Calculated properties

r2SCAN+rVV10 run on clean Rh(111), surface Rh atom (bonded to 9 Rh, and to C of the adsorbate; 0.1 Å above the adsorbate-free surface's top heavy atom) beside reacted ZnEt2 (split into C2H5Zn (on Rh) and C2H5 (on Rh)), adsorption density 1.01 nm⁻² (remark: other products may be lower) finished: smallest bond length d(Rh–Rh) = 2.65 Å, d_max(Rh–Rh) = 2.76 Å, bond length between surface Rh and adsorbate C = 2.10 Å